[r2SCAN] non-crystalline Ga-Zn oxide of metal composition Ga:Zn = 1:5, O atom (bonded to 4 Zn; to 3 Zn without the defect; 2.80 Å from the defect) at interstitial H (charge -1; as H on metal; nearest metals Zn at 1.6 Å, Zn at 1.7 Å, Zn at 3.2 Å, Zn at 3.2 Å and Zn at 3.2 Å) (remark: not checked against measurements; a learned potential made the glass; usually not the lowest form at this charge; without the cell's charged background, about 0.2 eV higher per unit of positive charge; with the core hole its sign may differ): initial-state ΔBE(O 1s) vs. the O mean in the defect-free film = -0.65 eV, initial-state O 1s core-level binding energy shift relative to the same atom in the defect-free structure = -0.28 eV
[r2SCAN] underdense amorphous InGaZnO₄ of density 5.53 g/cm³, O atom (bonded to 2 In and 1 Zn; 3.13 Å from the defect) at interstitial H (charge -1; as H on metal; nearest metals Zn at 1.8 Å, In at 1.9 Å, Zn at 2.5 Å, Ga at 2.8 Å and In at 3.1 Å) (remark: not checked against measurements; a learned potential made the glass; usually not the lowest form at this charge; without the cell's charged background, about 0.2 eV higher per unit of positive charge; with the core hole its sign may differ): initial-state ΔBE(O 1s) vs. the O mean in the defect-free film = -0.52 eV, initial-state O 1s core-level binding energy shift relative to the same atom in the defect-free structure = -0.02 eV